Formula & Case & Theory & Remark & Result \\
\hline
CH₃NHCH/CoSi₂(111) (Si-terminated) & - & RPBE//rev-vdW-DF2 & the same calculation in rev-vdW-DF2 missed its lab check & formation energy E_f with respect to gaseous CH₄, NH₃ and H₂ 2.93 eV \\
CH₂CHCH/TaSi₂(10-12) (Si-terminated) & - & optB88-vdW//rev-vdW-DF2 & the same calculation in rev-vdW-DF2 missed its lab check & ΔEf [CH₄(g)/H₂(g) reference] 2.44 eV \\
adsorbed CH₃CH(C)NCHCNC(CH₂)CH₂ on Ni(111) & - & RPBE//rev-vdW-DF2 & the same calculation in rev-vdW-DF2 missed its lab check & formation energy E_f with respect to gaseous CH₄, NH₃ and H₂ 12.67 eV \\
H_O (one H on an O site) in amorphous In-Ga-Zn oxide with In:Ga:Zn = 1:1:2 & mean over 4 sites with 2 Ga + 1 Zn around the site, Fermi level at the conduction band minimum, against ½O2 and ½H2 & HSE06 & a learned potential made the glass; not checked against measurements; some of its traps are shallow in r2SCAN, and may ionise in a larger cell & energy required to form the defect in charge state -1 4.57 eV \\
an O vacancy near the interface of amorphous Hf0.5Zr0.5O2 on amorphous SiO2 & 3.1 Å into the amorphous SiO2 from interface 1, at a site bonded to 2 Si, Fermi level at the VBM of amorphous Hf0.5Zr0.5O2, against O2 molecules & HSE06 & one site in one model; not converged with the cell's size; not checked against measurements & formation energy of the +2 charge state 0.25 eV \\
SiCl2OH adsorbed on Si-terminated hexagonal MoSi2(10-11) & - & rev-vdW-DF2 & this method missed its lab check & formation energy ΔEf with respect to gaseous H₂O, SiH₄, HCl and H₂ -3.64 eV \\
SiICH3 adsorbed on Si-terminated PtSi(011) (axes b < a < c) & - & optB88-vdW//rev-vdW-DF2 & the same calculation in rev-vdW-DF2 missed its lab check & formation energy ΔEf with respect to gaseous CH₄, SiH₄, HI and H₂ -1.35 eV \\
adsorbed CCCCO on Mo(110) & - & RPBE//rev-vdW-DF2 & the same calculation in rev-vdW-DF2 missed its lab check & formation energy E_f with respect to gaseous CH₄, H₂O and H₂ 5.94 eV \\
interstitial O in amorphous In-Ga-Zn oxide (In:Ga:Zn = 4:1:1) & at a site where it rests at charge 0 as a peroxide ion, with O bonded to Zn at 2.08 Å, In at 2.16 Å, and O bonded to In at 2.18 Å, In at 2.31 Å, Zn at 2.36 Å, Fermi level at the conduction band minimum, against ½O2 & DD-PBE0 & a learned potential made the glass; not checked against measurements, and a related check on crystals missed; a single hole may be bound too weakly; one site in one model & energy required to form the defect in charge state -1 0.25 eV \\
CH₂N/ε-TaN(10-11) (N-terminated surface) & - & optB88-vdW//rev-vdW-DF2 & the same calculation in rev-vdW-DF2 missed its lab check & formation energy E_f with respect to gaseous CH₄, NH₃ and H₂ -0.37 eV \\
interstitial O near the interface of amorphous Al2O3 on amorphous InGa3Zn2O8 & 1.2 Å into the amorphous Al2O3 from interface 2, bonded to 1 Ga + 1 O + 1 Zn at charge +2, bonded to 2 Al + 1 Zn at charge -2, Fermi level at the VBM of amorphous InGa3Zn2O8, against O2 molecules & HISS & one site in one model; includes a wider rearrangement of the stack; not converged with the cell's size; not checked against measurements & formation energy of the -2 charge state 5.83 eV \\
molecular N₂ at an interstitial site in a-In-Ga-O (In:Ga atomic ratio 1:1) & mean over sites beside voids, Fermi level at the conduction band minimum, against N2 gas & HSE06 & a learned potential made the glass; not checked against measurements; without dispersion & energy required to form the defect in charge state 0 1.50 eV \\
missing O atom near the interface of an Al₂O₃ film on GaN(0001) & 3.8 Å into the amorphous Al2O3 from interface 2, the N face, (000-1), of GaN against Al2O3, at a site bonded to 4 Al, Fermi level at the VBM of GaN, against O2 molecules & r2SCAN & one site in one model; not converged with the cell's size; a lower structure may be missing; not checked against measurements & formation energy of the +2 charge state 1.34 eV \\
substitutional nitrogen impurity (N_O) in amorphous In-Ga-Zn-O of composition In:Ga:Zn = 4:2:3 & at an O site originally bonded to Ga at 1.83 Å, Zn at 2.03 Å, In at 2.18 Å, Fermi level at the conduction band minimum, against ½N2 and ½O2 & DD-PBE0 & a learned potential made the glass; not checked against measurements, and a related check on crystals missed; one site in one model & energy required to form the defect in charge state +1 5.44 eV; energy required to form the defect in charge state -1 3.72 eV \\
COH adsorbed on Mo/N-terminated β-Mo2N(001) & - & RPBE//rev-vdW-DF2 & the same calculation in rev-vdW-DF2 missed its lab check & formation energy E_f with respect to gaseous CH₄, H₂O and H₂ 1.75 eV \\
adsorbed OOH on W(110) & - & optB88-vdW//rev-vdW-DF2 & the same calculation in rev-vdW-DF2 missed its lab check; some starts fell apart, so it may be short-lived & ΔEf [H₂O(g)/H₂(g) reference] 2.19 eV \\
adsorbed Ru(CO) on Ru(0001) with preadsorbed CO at 7.9 per nm² & 1.02 nm² cell & r2SCAN+rVV10//rev-vdW-DF2 & the same calculation in rev-vdW-DF2 missed its lab check on clean surfaces; an adsorbed state may be short-lived & energy of formation from Ru(s), CH₄(g), H₂O(g) and H₂(g) 3.23 eV; weakening of adsorption relative to the clean surface (positive if weaker) 0.79 eV \\
CH2NH2 adsorbed on Sc/Si-terminated ScSi(010) (axes c < a < b) & - & rev-vdW-DF2 & this method missed its lab check & formation energy E_f with respect to gaseous CH₄, NH₃ and H₂ 0.33 eV \\
substitutional chlorine impurity (Cl_O) in amorphous In-Ga-Zn-O of composition In:Ga:Zn = 2:3:1 & at an O site originally bonded to Ga at 1.88 Å, Ga at 2.02 Å, Zn at 2.12 Å, In at 2.22 Å, Fermi level at the conduction band minimum, against ½Cl2 and ½O2 & HISS & a learned potential made the glass; not checked against measurements; one site in one model & energy required to form the defect in charge state +1 3.01 eV; energy required to form the defect in charge state -1 3.69 eV \\
Rh(C2H4)2Cp adsorbed on Rh(111) precovered with 3.8 NH per nm² & 1.57 nm² cell & RPBE//rev-vdW-DF2 & the same calculation in rev-vdW-DF2 missed its lab check on clean surfaces & formation energy (against Rh(C2H4)2Cp(g)) 0.79 eV; weakening of adsorption relative to the clean surface (positive if weaker) 0.52 eV \\
surface-bound SiBr₂N(CH₃)₂ on (210)-oriented TiSi (silicon termination, axial lengths b < c < a) & - & RPBE//rev-vdW-DF2 & the same calculation in rev-vdW-DF2 missed its lab check; some starts fell apart, so it may be short-lived & formation energy relative to CH₄(g), NH₃(g), SiH₄(g), HBr(g) and H₂(g) 0.02 eV \\
near-interface O vacancy in Si₄O₅N₂/Si(001) & 3.4 Å into the amorphous Si4O5N2 from interface 2, at a site bonded to 2 Si, Fermi level at the VBM of Si, against O2 molecules & HISS & one site in one model; not checked against measurements & formation energy of the +2 charge state 7.08 eV; formation energy of the +1 charge state 7.32 eV; formation energy of the 0 charge state 6.39 eV \\
Ta(cyclo[CCHCHCHCH]) adsorbed on Al-terminated Al3Ta(110) & - & optB88-vdW//rev-vdW-DF2 & the same calculation in rev-vdW-DF2 missed its lab check & formation energy E_f with respect to solid tantalum and gaseous CH₄ and H₂ 5.70 eV \\
interstitial F in amorphous In-Ga-Zn oxide (In:Ga:Zn = 3:2:1) & at a site where it rests at charge -1 as a fluoride ion, with F bonded to In at 2.15 Å, In at 2.27 Å, Fermi level at the conduction band minimum, against ½F2 & DD-PBE0 & a learned potential made the glass; not checked against measurements; one site in one model & energy required to form the defect in charge state -1 -3.50 eV \\
oxygen interstitial (O_i) in amorphous Ga-Zn oxide with Ga:Zn = 2:1 & at a site where it rests at charge 0 as a peroxide ion, with O bonded to Ga at 1.94 Å, Ga at 1.96 Å, and O bonded to Ga at 1.89 Å, Zn at 2.33 Å, Fermi level at the conduction band minimum, against ½O2 & HISS & a learned potential made the glass; not checked against measurements, and a related check on crystals missed; one site in one model & energy required to form the defect in charge state 0 0.84 eV; energy required to form the defect in charge state -2 -3.39 eV \\
chlorine interstitial (Cl_i) in amorphous In-Ga oxide with In:Ga = 1:2 & at a site where it rests at charge -1 as a chloride ion, with Cl bonded to Ga at 2.27 Å, Ga at 2.61 Å, Fermi level at the conduction band minimum, against ½Cl2 & HSE06 & a learned potential made the glass; not checked against measurements; one site in one model & energy required to form the defect in charge state -1 -0.50 eV \\
O interstitial in amorphous In-Ga-Zn-O (In:Ga:Zn = 2:1:1) & at a site where it rests at charge 0 as a peroxide ion, with O bonded to Zn at 2.06 Å, In at 2.18 Å, In at 2.40 Å, and O bonded to In at 2.16 Å, In at 2.19 Å, Zn at 2.28 Å, Fermi level at the conduction band minimum, against ½O2 & DD-PBE0 & a learned potential made the glass; not checked against measurements, and a related check on crystals missed; a single hole may be bound too weakly; one site in one model & energy required to form the defect in charge state -1 0.13 eV \\
SiHOCH(CH₂N(CH₃)₂)(CH₃)/δ-Ni₂Si(100) (Ni-terminated, cell axes b < a < c) & - & r2SCAN+rVV10//rev-vdW-DF2 & the same calculation in rev-vdW-DF2 missed its lab check & formation energy relative to CH₄(g), NH₃(g), H₂O(g), SiH₄(g) and H₂(g) 1.86 eV \\
molecular O₂ interstitial defect in a-InGaZnO₄ & at a site beside a void where it rests at charge 0 as a triplet O2 molecule, with O bonded to no metal, and O bonded to no metal, Fermi level at the conduction band minimum, against O2 gas & HISS & a learned potential made the glass; not checked against measurements, and a related check on crystals missed; without dispersion; one site in one model & energy required to form the defect in charge state -1 -0.41 eV; energy required to form the defect in charge state -2 -1.00 eV \\
TiHN adsorbed on the N/Ti termination of TiN(100) & - & r2SCAN+rVV10//rev-vdW-DF2 & the same calculation in rev-vdW-DF2 missed its lab check & formation energy E_f with respect to solid titanium and gaseous NH₃ and H₂ 0.18 eV \\
Si vacancy near the interface of SiO2 on Si(001) under 1.5% biaxial tension & 2.1 Å into the Si from interface 1, at a site bonded to 4 Si, Fermi level at the VBM of Si, against Si & r2SCAN & one site in one model; the defect moves or rebonds away from this site; includes a wider rearrangement of the stack; not checked against measurements & formation energy of the +2 charge state 2.33 eV; formation energy of the +1 charge state 2.24 eV; formation energy of the 0 charge state 2.08 eV \\
O-vacancy center near the interface of a nitrided SiO₂ gate dielectric on polar-oriented 4H-SiC & 5.4 Å into the amorphous SiO2 from interface 2, the C face, (000-1), of 4H-SiC against nitrided SiO2, at a site bonded to 2 Si, Fermi level at the VBM of 4H-SiC, against O2 molecules & HSE06 & one site in one model; not checked against measurements & formation energy of the 0 charge state 5.81 eV \\